Calculations on amorphous indium gallium aluminum zinc oxide (In0.6Ga0.24Al0.08Zn0.08O1.46) with r2SCAN+rVV10 (remark: a learned potential made the glass) yield a dens. of 6.233 g/cm^3, an elastic modulus (E) of 116 GPa, an average cation coordination of 5.21, a mean bond distance of 2.071 Å and an energy of formation ΔEf of -1.94 eV per atom.

With r2SCAN+rVV10, we obtain for amorphous SiZrMgON (25.6 at.% Si, 7.4 at.% Zr, 5.8 at.% Mg, 39.8 at.% O and 21.4 at.% N) (remark: a learned potential made the glass) a dens. of 3.355 g/cm^3, an elastic modulus (E) of 132 GPa, an average cation coordination of 4.50, a mean bond distance of 1.867 Å and an energy of formation ΔEf of -2.37 eV per atom.

Calculations on amorphous Te-Ge-Ag (11 at.% Ge and 6 at.% Ag, balance Te) with r2SCAN+rVV10 (remark: a learned potential made the glass) yield a dens. of 5.904 g/cm^3, an elastic modulus (E) of 23.0 GPa, a mean coordination number (MCN) of 2.77, a mean bond distance of 2.811 Å and an energy of formation ΔEf of 0.0888 eV per atom.

Calculations on B-Co-Fe glass (34 at.% Co and 32 at.% Fe, balance B) with DFT (r2SCAN) (remark: a learned potential made the glass) yield a dens. of 7.490 g/cm^3, a mean coordination number (MCN) of 11.9, a mean bond distance of 2.356 Å and an energy of formation ΔEf of -0.0391 eV per atom.